Computed values

formula & case & functional & remark & result \\
\hline
amorphous Si3N4 with 4.3 NH2 and 4.3 NH per nm² & reaction N-H* + Ru(EtCp)2 → N-Ru(EtCp)* + EtCpH (Ru(EtCp)2 = bis(ethylcyclopentadienyl)ruthenium) at a full inhibitor layer of 1,2-ethanedithiol (bound by ethanedithiol + NH2* → C2H5S2* + NH3; 3.4 per nm²), 1.16 nm² cell & r2SCAN+rVV10 & not checked against measurements; its edge-sharing tetrahedra may be unusually reactive; one patch of a glass that a learned potential made; the reference layer relaxed to a lower form; the slab has a lower form & ΔE_rxn (separated reactants → adsorbed products) 2.07 eV \\
amorphous HfO2 with 6.7 OH per nm² & reaction Hf(NMe2)4 → HfC8H24N4(H)* (in which the surface's O-H bond parts, with what it took from the surface in brackets; Hf(NMe2)4 = tetrakis(dimethylamido)hafnium) at a full inhibitor layer of dichlorodimethylsilane (bound by SiMe2Cl2 + H* → SiC2H6Cl* + HCl; 3.3 per nm²), 1.19 nm² cell, gas at 10 Pa & transition-state theory on ωB97M-V//r2SCAN+rVV10 & not checked against measurements; one patch of a glass that a learned potential made; the product can fall back, so it assumes a further step that takes 1 s; with estimated vibrations & log10(net TOF / s⁻¹) at 150 °C, without competing reactions -16.2; log10(net TOF / s⁻¹) at 250 °C, without competing reactions -17.1; log10(net TOF / s⁻¹) at 350 °C, without competing reactions -17.7 \\
(2×1)-reconstructed Si(100) with each dimer capped by one NH2 and one H (NH2 groups all on the same side of the row) & reaction Si-H* + MoOCl4 → Si-(MoOCl4·H)*, 1.18 nm² supercell, gas pressure 10 Pa & transition-state theory on r2SCAN+rVV10 & this method missed its lab check on sticking probabilities; an electron probably moves on adsorption; the product can fall back, so it assumes a further step that takes 1 s; with estimated vibrations & log10(net TOF / s⁻¹) at 150 °C, without competing reactions -7.4; log10(net TOF / s⁻¹) at 250 °C, without competing reactions -6.4; log10(net TOF / s⁻¹) at 350 °C, without competing reactions -7.2; log10(net TOF / s⁻¹) at 450 °C, without competing reactions -8.2 \\
bare (0001) face of ruthenium & HfCl4 adsorbed on a full inhibitor layer of imidazole (bound by imidazole → C3H3N2* + ½ H2; 4.4 per nm²), less one molecule per cell,, 1.57 nm² supercell & r2SCAN+rVV10 & not checked against measurements & molecular adsorption energy (negative if bound) -2.71 eV \\
TiN (100), bare & reaction [C8H17O3P]H* + Ru(EtCp)2 → [C8H17O3P]Ru(EtCp)* + EtCpH (Ru(EtCp)2 = bis(ethylcyclopentadienyl)ruthenium) at a full inhibitor layer of octylphosphonic acid (bound by OctPO3H2 → PC8H18O3* + ½ H2; 5.0 per nm²), less one molecule per cell,, 1.78 nm² supercell & rev-vdW-DF2//r2SCAN+rVV10 & not checked against measurements; a lower path may exist; from a constrained structure, not a true saddle; its electronic state is in doubt & activation barrier from the adsorbed state 7.96 eV \\
bare (111) face of copper & reaction [C4H9S]* + SiH(NMe2)3 → NMe2* + [C4H9S]SiH(NMe2)2 (SiH(NMe2)3 = tris(dimethylamino)silane) at a full inhibitor layer of butanethiol (bound by BuSH → C4H9S* + ½ H2; 6.1 per nm²), less one molecule per cell,, 1.48 nm² supercell, gas pressure 10 Pa & transition-state theory on optB88-vdW//r2SCAN+rVV10 & not checked against measurements; from a constrained structure, not a true saddle; the final products' energy is unknown; with estimated vibrations & log10(net TOF / s⁻¹) at 150 °C, without competing reactions -36.4; log10(net TOF / s⁻¹) at 250 °C, without competing reactions -29.9; log10(net TOF / s⁻¹) at 350 °C, without competing reactions -25.4 \\
(110) face of molybdenum with a half monolayer of atomic oxygen adsorbed in threefold hollow positions (2×1 periodicity) & reaction Ru(tmm)(CO)3 → Ru(CO)3* + tmm* (Ru(tmm)(CO)3 = tricarbonyl(trimethylenemethane)ruthenium), 1.12 nm² supercell & RPBE//r2SCAN+rVV10 & r2SCAN+rVV10 missed its lab check on barriers; a lower, reacted state exists; crowded by its periodic images & activation barrier from the adsorbed state 0.81 eV \\
α-cristobalite SiO2(101) with 4.9 OCH3 per nm² & reaction Mo(CO)6 → Mo(CO)5* + CO, 1.63 nm² cell & optB88-vdW//r2SCAN+rVV10 & r2SCAN+rVV10 missed its lab check on barriers & energy of the transition state with respect to the separated reactants 0.69 eV \\
bare (110) face of tungsten & MoF6 adsorbed on a full inhibitor layer of (dimethylamino)trimethylsilane (bound by SiMe3(NMe2) → SiC5H14N* + ½ H2; 2.0 per nm²), 1.48 nm² supercell & transition-state theory on rev-vdW-DF2//r2SCAN+rVV10 & not checked against measurements; with estimated vibrations & Arrhenius desorption activation energy of the intact molecule at 400 °C 1.71 eV; log10 of the rate constant for non-dissociative desorption in s⁻¹ at 250 °C 0.0; log10 of the rate constant for non-dissociative desorption in s⁻¹ at 400 °C 3.8; log10 of the rate constant for non-dissociative desorption in s⁻¹ at 550 °C 6.1 \\
clean amorphous Al2O3 & tricarbonyl(trimethylenemethane)ruthenium adsorbed on a full inhibitor layer of aniline (bound by aniline → C6H6N* + H*; 2.7 per nm²), less one molecule per cell,, 1.11 nm² supercell, gas pressure 10 Pa & transition-state theory on optB88-vdW//r2SCAN+rVV10 & not checked against measurements; one patch of a glass that a learned potential made; with estimated vibrations & log₁₀ of the equilibrium fractional surface coverage of the undissociated molecule at 250 °C, reactions excluded -3.0 \\